First-principles data

clean Si(001)-2×1 terminated by a monolayer of P, neutral Bi atom on Si's site, 2.36 nm² surface cell by rev-vdW-DF2//r2SCAN+rVV10 (remark: r2SCAN+rVV10 missed its lab check; includes a rearrangement of the surface) → segregation energy from the ninth to the third atomic layer (under a dimer row), negative if favourable 0.33 eV
strained Si(001)-2x1:H (−3.0% in-plane, negative for compression), neutral Te atom on Si's site, 2.22 nm² surface cell by HSE06-D3(BJ)//r2SCAN+rVV10 (remark: r2SCAN+rVV10 missed its lab check; includes a rearrangement of the surface; its electronic state is in doubt) → segregation energy from the ninth to the third atomic layer (under a dimer row), negative if favourable -0.58 eV
clean strained-Si (001) surface (2×1, +3.0% in-plane strain), neutral N atom on Si's site, 2.51 nm² surface cell by rev-vdW-DF2//r2SCAN+rVV10 (remark: r2SCAN+rVV10 missed its lab check; a bare dimer is flat rather than buckled in some state; includes a rearrangement of the surface; on this stretched face a flat dimer may be lower) → segregation energy from the ninth to the third atomic layer (under a dimer row), negative if favourable -2.13 eV, segregation energy from the ninth to the sixth atomic layer, negative if favourable -0.19 eV
clean Si(001)-2×1 covered by a two-atomic-layer Ge overlayer, neutral Te atom on Si's site, 2.36 nm² surface cell by r2SCAN+rVV10 (remark: this method missed its lab check; includes a rearrangement of the surface; may include the trapping of the dopant's carrier) → segregation energy from the ninth to the third atomic layer (under a dimer row), negative if favourable -1.26 eV